DFT results

Task: estimate the GFN1-xTB (tight binding) result for boron nitride in P-6m2 (under +2.25% shear between [1-100] and [0001]) (remark: doubtful: differences from other cells or methods may come from unequal k-meshes, smearings or other settings).
Answer: wavenumber of the lowest-lying optical phonon at the Brillouin zone centre (negative if imaginary) 10.77 cm-1

Task: estimate the rev-vdW-DF2 result for iron(II) telluride in P4/nmm (keeping the FeSe lattice).
Answer: magnetization M 0.9 μB per atom